Within PET-OMat-S (machine-learned potential), Mo2Nb3Ta (P-3m1, #164) is found to have a volume of 17.4 Å³ per atom.
Within PBE, the point defect Sb_Fe (q = 0) in SbFeO3 (R3m, #160) (30 atoms per supercell) (remark: doubtful: the moment doesn't fit the electron count, so bands are partly filled on this k-mesh) is found to have a net spin moment of the cell of 4.247 μB and a largest spin moment on one atom of 3.713 μB.